First-principles data

DD-PBE0 on HSE06 geometries run on zinc-blende SiGe (space group F-43m), vacancy of Ge next to a vacancy of Si, an ordered alloy, charge +1, spin 1/2, about Cs symmetry, nucleus: Si with 3 Ge at 2.42 to 2.54 Å, 3.65 Å from the atom with the most spin, mean of 2 alike finished: spin-up minus spin-down electron count in the atom's Voronoi cell = 0.018 electrons
PBEsol on HSE06 geometries run on diamond cubic Si (space group Fd-3m), B on Si's site next to interstitial Co, charge 0, spin 1, about C3v symmetry, nucleus: Si with 4 Si at 2.35 to 2.36 Å, 4.54 Å from the atom with the most spin, mean of 3 alike finished: spin-up minus spin-down electron count in the atom's Voronoi cell = 0.009 electrons
PBEsol on HSE06 geometries run on rutile tin dioxide, gallium on the tin site (Ga_Sn), charge +1, spin 1, about C2v symmetry, nucleus: Sn with 6 O at 2.01 to 2.19 Å, 2.19 Å from the atom with the most spin, mean of 2 alike (remark: not a gapped ground state in this method) finished: spin-up minus spin-down electron count in the atom's Voronoi cell = -0.006 electrons
HSE06 run on hexagonal lanthanum oxide (space group P3̄m1), aluminum on the lanthanum site (Al_La), charge +1, spin 1/2, about Cs symmetry, nucleus: La with 7 O at 2.35 to 2.74 Å, 2.74 Å from the atom with the most spin, mean of 2 alike finished: spin-up minus spin-down electron count in the atom's Voronoi cell = -0.005 electrons, N_p↑ − N_p↓ in the atom's PAW sphere = -0.001 electrons, d contribution to the site's PAW-sphere spin magnetisation = -0.002 electrons